At the PBEsol level, ScPt5P [P4/mmm] shows a density of states within about 0.4 eV of the Fermi level of 0.225 states/eV per atom.
At the AM05 level, Rh3NiAl6 [P3m1] shows a density of states within about 0.4 eV of the Fermi level of 0.471 states/eV per atom.
At the AM05 level, Cd substituting for Au in BaCa2Au2 [I4/mmm] (1 in 10) shows a density of states within about 0.4 eV of the Fermi level of 0.748 states/eV per atom.
According to optB88-vdW, Na substituting for Zr in ZrTe [P-6m2] (6.25% Na) has a density of states within about 0.4 eV of the Fermi level of 0.516 states/eV per atom.
According to HSE12s, a vanadium substitutional on Hf (site 1 of 3) in ScHf5C6 [C2/m] (site fraction 1/20) has a density of states within about 0.4 eV of the Fermi level of 0.172 states/eV per atom.
According to r2SCAN, Ti4C3S [P63/mmc] has a density of states within about 0.4 eV of the Fermi level of 0.273 states/eV per atom.
At the r2SCAN+rVV10 level, Cd_{Bi} in Ba2Au7Bi [P-4m2] (site fraction 1/4) shows a density of states within about 0.4 eV of the Fermi level of 0.319 states/eV per atom.
According to r2SCAN, Si_{O} in pyrite-type iridium oxide (site fraction 1/32) has a density of states within about 0.4 eV of the Fermi level of 0.589 states/eV per atom.
According to PBEsol, SrRuCoAs2 [I-4m2] has a density of states within about 0.4 eV of the Fermi level of 0.473 states/eV per atom.
According to r2SCAN, neutral v_{Nb} in Ti2NbSn [P4/mmm] (calculated in a cell of 32 atoms) has a density of states within about 0.4 eV of the Fermi level of 0.833 states/eV per atom.
At the OFR2 level, N_{C} (site 2 of 8) in WSi7C8 [Pm] (site fraction 1/16) shows a density of states within about 0.4 eV of the Fermi level of 0.170 states/eV per atom.
According to SG4, Ta_{Ca} (12-fold site) in Ca3Zn2Ga9 [C2/m] (site fraction 1/6) has a density of states within about 0.4 eV of the Fermi level of 0.328 states/eV per atom.
At the HSE06 level, BaCaAg2Zn2 [C2/m] shows a density of states within about 0.4 eV of the Fermi level of 0.544 states/eV per atom.
According to HSE06, Co_{Al} in Pt3Al [P4/mbm] (site fraction 1/8) has a density of states within about 0.4 eV of the Fermi level of 0.433 states/eV per atom, a spin polarisation near the Fermi level of -0.53 % and a largest spin moment on one atom of 2.589 μB.
At the LDA level, Ag_{Pd} in Rh2Pd [P-3m1] (site fraction 1/9) shows a density of states within about 0.4 eV of the Fermi level of 1.575 states/eV per atom.
According to r2SCAN+rVV10, Nb2W5C2N5 [P-6m2] has a density of states within about 0.4 eV of the Fermi level of 0.331 states/eV per atom.
At the r2SCAN level, Sr8Mg [I4/mmm] shows a density of states within about 0.4 eV of the Fermi level of 1.179 states/eV per atom.
According to HSE06, Fe_{Ru} (next to 4 Al and 4 Ti) in Ti3Ru4Al [Pmmm] (site fraction 1/16) has a density of states within about 0.4 eV of the Fermi level of 0.289 states/eV per atom.
At the optB86b-vdW level, 6R-CaSi2 [R-3m] shows a density of states within about 0.4 eV of the Fermi level of 0.182 states/eV per atom.
At the HSE06 level, Al_{Sn} (site 2 of 4) in Sn4GeSi7 [P1] (site fraction 1/12) shows a density of states within about 0.4 eV of the Fermi level of 0.045 states/eV per atom.
According to MS-PBEl, a sheet of CuZnBi (remark: doubtful) has a density of states within about 0.4 eV of the Fermi level of 0.259 states/eV per atom.
At the HISS level, neutral S_{i} in Sc2ZrS3 [P63/mmc] (calculated in a cell of 36 atoms) shows a density of states within about 0.4 eV of the Fermi level of 0.356 states/eV per atom.
According to BEEF-vdW, Sc6IrSe2 [P-62m] has a density of states within about 0.4 eV of the Fermi level of 1.066 states/eV per atom.
At the r2SCAN level, In_{Au} (site 2 of 3) in Ba2Au4Ga3Sn [C222] (site fraction 1/12) shows a density of states within about 0.4 eV of the Fermi level of 0.456 states/eV per atom.